Task: estimate the HSE06 on r²SCAN geometries result for an O atom (bonded to 3 In and 1 Zn; 3.12 Å from the defect) (the higher in coupling of 2 such) at an O vacancy holding one H (charge +1; as H on metal; the missing O was bonded to 3 In and 1 Zn; nearest metals In at 2.0 Å, In at 2.4 Å, In at 2.5 Å, Zn at 2.9 Å and In at 3.4 Å) in amorphous indium gallium zinc oxide with an atomic ratio of In:Ga:Zn = 5:1:3 (remark: such values missed their lab check; a learned potential made the glass; the structure isn't a minimum in HSE06).
Answer: C_Q (e²qQ/h) of ¹⁷O 1.48 MHz

Task: estimate the r²SCAN+rVV10 result for a C atom (in C13H17Hf; bonded to 3 H and C; one of 2 alike) of the adsorbed product of the step O-H* + Hf(MeCp)2Me(OMe) → O-Hf(MeCp)2Me* + MeOH on hydroxylated monoclinic HfO2(-111), with 2.3 terminal OH and 2.3 bridging OH per nm² (coverage 0.76 per nm²) (remark: the product may have lower forms).
Answer: min. C-H bond distance 1.09 Å, longest C–H bond 1.10 Å, carbon–carbon bond length 1.49 Å and z coordinate relative to the highest non-hydrogen atom of the slab without adsorbate 1.2 Å

Task: estimate the PBEsol result for the band of the skeletal bend at La bonded to five F and three O (mixed with the antisymmetric La-F stretch of F bonded to three La; skeletal bend at La bonded to six F and two O; the lower in wavenumber of 2 such; one mode per cell) on fluorinated hexagonal La2O3(0001), with 15.0 F per nm² (1.2 nm² cell) (remark: not checked against measurements; one of several forms of this termination).
Answer: IIR per cell (E ⊥ surface) 5.1 km/mol

Task: estimate the r²SCAN result for an O vacancy near the interface of monoclinic HfO2(001) on amorphous SiO2 (distance from interface 1 into m-HfO2: 3.4 Å, site bonded to 3 hafnium atoms) (remark: one site in one model; a metastable level in HSE06; a nearby site is lower; a lower state of another sort isn't counted; the same calculation in HSE06 missed its lab check).
Answer: (+1/0) charge transition level above the VBM of monoclinic HfO2 3.34 eV

Q: What does harmonic transition-state theory on RPBE//rev-vdW-DF2 give for the dissociation of adsorbed CH3CO into adsorbed CH2CO and H on CO-precovered Ir(111) (7.8 CO per nm²) (slab area 1.03 × 10⁻¹⁴ cm² per cell) (remark: the layer rearranges into a higher form than its reference, and a lower one may exist)?
A: The log10 of the rate constant of the forward reaction in s⁻¹ at 200 °C is -3.1, the log10 of the rate constant of the forward reaction in s⁻¹ at 300 °C is -0.4, the log10 of the rate constant of the forward reaction in s⁻¹ at 400 °C is 1.5 and the log10 of the reverse rate coefficient in s⁻¹ per surface site at 300 °C, for unit coverages of the reacting species is 5.8.

Q: What does harmonic transition-state theory on optB88-vdW//rev-vdW-DF2 give for the reaction Ti(CH3NCH2)(N(CH3)2)* → Ti(N(CH3)2)* + CH3NCH2* on Si/Ti-terminated C54-TiSi2(131) (axes a < b < c) (remark: the same calculation in rev-vdW-DF2 missed its lab check on barriers; the barrier may be too low, as DFT didn't follow the whole path)?
A: The log10 of the rate constant of the forward reaction in s⁻¹ at 200 °C is -4.8, the log10 of the rate constant of the forward reaction in s⁻¹ at 300 °C is -1.8, the log10 of the rate constant of the forward reaction in s⁻¹ at 400 °C is 0.3 and the log10 of the reverse rate coefficient in s⁻¹ per surface site at 300 °C, for unit coverages of the reacting species is 7.9.

Q: What does r²SCAN+rVV10//rev-vdW-DF2 give for the reaction Rh(chd)* → Rh* + chd* on Rh(211) (chd: 1,3-cyclohexadiene) (remark: this method puts whole depositions too far uphill; the slab's lower magnetic state isn't used)?
A: The energy of reaction with all species adsorbed separately is -0.05 eV.

Q: What does r²SCAN+rVV10 give for a surface Si atom (bonded to 4 N, and to O of the adsorbate; 1.7 Å below the adsorbate-free surface's top heavy atom) beside intact adsorbed O3 on amorphous Si3N4 slab terminated by NH2 (4.3 nm⁻²) and NH (4.3 nm⁻²) (at a coverage of 0.86/nm²) (remark: one small patch, and a learned potential made the glass; the surface is metastable, as it has a lower form; at best metastable, as a reacted form is lower)?
A: The min. Si-N bond distance is 1.74 Å, the longest Si–N bond is 1.94 Å and the Si–O bond length to the adsorbate is 1.79 Å.

Task: estimate the PBEsol result for bcc Mo symmetric tilt Σ9 (221)/[1-10] GB with F solute (0.89 nm² per solute atom) (remark: the same calculation in r2SCAN missed its lab check).
Answer: minimum segregation energy over all sites, relative to a substitutional site in bulk Mo (negative if bound) -2.80 eV

Q: What does r²SCAN give for a Ga atom (bonded to 4 O; to 5 O without the defect; 2.35 Å from the defect) at an O vacancy (charge 0; the missing O was bonded to 1 In, 2 Ga and 1 Zn; nearest metals Ga at 1.5 Å, Zn at 1.7 Å, Ga at 2.4 Å, In at 2.5 Å and In at 3.5 Å) in a-InGaZnO4 obtained at a quenching rate of 270 K ps⁻¹ (remark: such values missed their lab check; a learned potential made the glass)?
A: The ⁷¹Ga quadrupole coupling C_Q (eQV_zz/h) is 13.5 MHz and the asymmetry parameter η of the electric field gradient tensor is 0.69.

Q: What does ωB97M-V//ωB97X-D3(BJ) give for gaseous MoCl4(SMe) (name: tetrachloro(methanethiolato)molybdenum) (remark: not checked against measurements)?
A: The adiabatic EA is 3.98 eV.

Q: What does PBEsol ΔSCF on r²SCAN+rVV10 geometries give for a Cl atom (bonded to Si of the surface) of reacted Cl2 (split into CH3Cl (with CH3 from the slab, with no bond to the surface) and Cl (on Si)) on α-cristobalite SiO2(101) with 4.9 Si-CH3 per nm² (coverage 0.61 per nm²) (remark: not checked against measurements; other products may be lower)?
A: The chemical shift ΔEb of the chlorine 2p3/2 binding energy relative to chlorine bonded to chlorine in Cl2 vapour is -3.05 eV.

Q: What does HSE06-D3(BJ)//r²SCAN+rVV10 with a ωB97M-V cluster correction give for the reaction Cl(g) + H* → HCl(g) (abstraction by a radical) at a surface Ge atom next to Si on Si(001) surface with a 2×1 surface unit cell and H termination (slab model with a 2.36 nm² lateral cell) (remark: r2SCAN+rVV10 missed its lab check on barriers; no saddle was found)?
A: The overall kinetic barrier for reaction and desorption (largest cumulative climb between any state and a later one) is 0.19 eV.

Task: estimate the r²SCAN+rVV10 result for pseudomorphic platinum on iridium (110) (remark: this method missed its lab check on wetting).
Answer: formation energy per atom of monolayer 1 relative to the unstrained bulk metal (negative = wetting) -0.55 eV, differential formation energy per atom of monolayer 2 (reference: unstrained bulk metal) -0.12 eV, differential formation energy per atom of monolayer 3 (reference: unstrained bulk metal) 0.10 eV, change in surface energy on adding the first monolayer, relative to the bulk metal -0.85 J m-2, monolayer binding energy per adatom, relative to atoms in vacuum, for the first ML (> 0 if bound) 6.66 eV and first-monolayer subsurface energy relative to the surface overlayer, per atom (negative if burial is favoured) 0.79 eV

Task: estimate the r²SCAN+rVV10 result for non-polar orthorhombic (Pbcn) HfO2 with Al on 6.25% of the cation sites and compensating vacancies on 1.56% of the O sites (clamped to the polar phase's (001) plane at -3% biaxial strain, in its own lowest orientation, one quasi-random Hf30Al2O63 cell).
Answer: Q_Bader(Al), mean 2.60 e, Q_Bader(Hf), mean 2.73 e and Q_Bader(O), mean -1.38 e

Q: What does r²SCAN give for an O atom (bonded to 2 In and 2 Zn; 3.64 Å from the defect) at interstitial H (charge +1; as a hydroxyl; nearest metals Zn at 2.4 Å, Zn at 2.5 Å, Ga at 2.6 Å, In at 2.7 Å and In at 2.8 Å) in amorphous indium gallium zinc oxide with an atomic ratio of In:Ga:Zn = 4:2:3 (remark: not checked against measurements; a learned potential made the glass; without the cell's charged background, about 0.2 eV higher per unit of positive charge; with the core hole its sign may differ)?
A: The O 1s binding energy shift without final-state effects, relative to the O average in the defect-free film is 0.04 eV and the initial-state ΔBE(O 1s) vs. the same atom without the defect is 0.09 eV.

Task: estimate the B2GP-PLYP-D3(BJ)//ωB97X-D3(BJ) result for gaseous LiF (name: lithium fluoride) (remark: not checked against measurements).
Answer: vertical ionization energy 11.54 eV, adiabatic IE 11.00 eV, vertical electron affinity 0.33 eV and E(neutral) − E(anion) at the anion's equilibrium geometry 0.38 eV

Task: estimate the ωB97M(2)//PBE0-D3(BJ) result for the gas-phase reaction Mn(MeCp)(CO)3 → Mn(CO)3 + MeCp (remark: not checked against measurements; far from the other functionals; a ground state's spin is unsure).
Answer: bond dissociation enthalpy, ΔH_298 640.8 kJ mol⁻¹

Task: estimate the r²SCAN+rVV10 result for imidazole adsorbed on Si(100)-(2×1), with one Cl on each dimer atom (not dissociated, surface concentration 0.85E14 cm-2) (remark: a bond of the surface opens).
Answer: sum of the net atomic Bader charges over the adsorbate 0.02 e and adsorption-induced change in vacuum level, ΔE_vac -1.42 eV

Q: What does LAK on r²SCAN geometries give for an O atom (bonded to 1 Ga and 3 Zn; 2.00 Å from the defect) at interstitial H (charge -1; as a hydroxyl; nearest metals Zn at 2.3 Å, Zn at 2.4 Å, Ga at 2.4 Å, Zn at 2.7 Å and Zn at 2.9 Å) in amorphous In-Ga-Zn oxide (In:Ga:Zn = 1:3:6) (remark: such values missed their lab check; a learned potential made the glass; metals trap two of the electrons, and in HSE06 such forms are almost never as stable as charge +1)?
A: The C_Q (e²qQ/h) of ¹⁷O is 2.15 MHz.

Task: estimate the HSE06 on r²SCAN geometries result for a Ga atom (bonded to 4 O; 2.50 Å from the defect) at interstitial H (charge +1; as a hydroxyl; nearest metals Ga at 2.4 Å, Ga at 2.5 Å, Ga at 2.5 Å, Zn at 2.6 Å and Zn at 2.7 Å) in a-GaZnO (Ga:Zn = 1:1) (remark: such values missed their lab check; a learned potential made the glass; the sign means little, as η is near 1).
Answer: ⁷¹Ga quadrupole coupling C_Q (eQV_zz/h) 13.0 MHz

Task: estimate the optB88-vdW//rev-vdW-DF2 result for atomic H adsorbed on Ru(10-15) precovered with 2.4 (EtCp) per nm² (1.69 nm² cell) (remark: the same calculation in rev-vdW-DF2 missed its lab check on clean surfaces; the clean surface's cell may differ in width).
Answer: ΔE_ads relative to the clean surface (positive = weaker adsorption) 0.15 eV

Q: What does rev-vdW-DF2 give for substitutional In at the Ru site 0.2 Å below the Ru/Si-terminated (110) surface of CsCl-type RuSi (In does not stay on-site when relaxed) (remark: this method missed its lab check on pure metals)?
A: The reaction energy of In-for-Ru substitution by InH3 gas, with 3/2 H2(g) and solid Ru as by-products is -1.09 eV and the energy of the impurity at this site relative to the same kind of site 4.2 Å deep (negative means more stable here) is -3.31 eV.

Q: What does PBE0-D3(BJ)//ωB97X-D3(BJ) give for the electron-impact fragmentation of YCl3(C2H4) gas into the anion YCl3⁻ and the cation C2H4⁺ (remark: not checked against measurements)?
A: The thermodynamic threshold energy at 0 K is 9.47 eV.

Q: What does r²SCAN give for the (012) twin boundary in MnP-type NiSi (remark: not checked against measurements; the cut leaves faces that lie above the crystal's plain ones)?
A: The separation energy is 2.96 J m-2.

Q: What does r²SCAN+rVV10//rev-vdW-DF2 give for scission of CHNH2* into CHNH* and H* on the (011) face of PtSi terminated by Si (axes b < a < c) (remark: the same calculation in rev-vdW-DF2 missed its lab check)?
A: The activation barrier relative to the adsorbed reactant is 0.87 eV.

Q: What does rev-vdW-DF2 on r²SCAN+rVV10 geometries give for a single He atom on a pristine freestanding 1H-WSe2 monolayer (remark: r2SCAN+rVV10 missed its lab check on the few such cases measured; the top may be in a higher spin state; partly strain, at r2SCAN+rVV10's lattice constant)?
A: The energy of the penetration transition state with respect to the free gas is 4.93 eV, the activation energy for permeation from the physisorbed state is 4.96 eV and the activation energy Ea from the in-pore minimum to the highest point of the crossing path is 0.13 eV.

Q: What does r²SCAN-D4/SMD//B3LYP-D4 give for the aqueous cleavage of the Si-N bond of Si(SiH3)2(NH2)-NHSiH3 (a cluster model of silicon-rich nitride) by acid hydrolysis with H3O⁺ (3 further explicit waters, etchant at 1 mol/L, associative path) (remark: this method missed its lab check; ωB97M-V's Si-N barriers are far below those from measured etch rates)?
A: The ΔG‡(25 °C, largest rise from reactants or any earlier minimum) is 19.1 kJ mol⁻¹ and the log10 k (Eyring, per bond, k in s⁻¹, 25 °C, 1 M etchant) is 9.5.

Task: estimate the DD-r²SCAN result for Pd on Ga's site in wurtzite GaN (P63mc) (in its lowest form at each charge) (remark: not checked against measurements).
Answer: relaxation volume (charge state +1, electron reservoir at the VBM) 4.8 Å3, Ω_rel for q = +1 with EF at the conduction-band minimum 10.8 Å3, rate of change of the formation energy with equibiaxial tensile strain in (001), charge +1, Fermi level at the top of the valence band -193 meV/% and strain derivative of the defect formation energy under uniaxial tension along [100], charge state +1, Fermi level at the VBM -65 meV/%

Q: What does DD-PBE0 give for oxygen interstitial (O_i) in amorphous In2O3 (peroxide configuration when the defect charge is 0, one O coordinated to In at 2.13 and 2.21 Å, the other to In at 2.18 and 2.28 Å, Fermi energy at the conduction band edge, relative to ½O2) (remark: a learned potential made the glass; not checked against measurements, and a related check on crystals missed; a single hole may be bound too weakly; one site in one model)?
A: The formation energy at charge -1 is 0.54 eV.

Q: What does ωB97M-V//ωB97X-D3(BJ) give for gaseous InMe2(NH3) (name: amminedimethylindium) (remark: not checked against measurements)?
A: The vertical ionization energy is 6.02 eV, the adiabatic IE is 5.03 eV, the vertical electron affinity is 0.30 eV, the adiabatic electron affinity (anion is a weakly bound complex of fragments) is 0.91 eV and the vertical detachment energy of the anion (weakly bound fragments) is 1.68 eV.

Q: What does binary-encounter-Bethe (BEB) theory on Hartree-Fock orbitals with an ωB97M-V threshold give for gaseous BMe3(NMe3) (name: trimethyl(trimethylamine)boron) (remark: not checked against measurements)?
A: The total ionization cross section at an incident electron energy of 70 eV is 21.8 Å², the total ionization cross section at an incident electron energy of 100 eV is 21.2 Å², the total ionization cross section at an incident electron energy of 200 eV is 16.7 Å², the total ionization cross section at an incident electron energy of 500 eV is 9.74 Å² and the total ionization cross section at an incident electron energy of 1000 eV is 5.89 Å².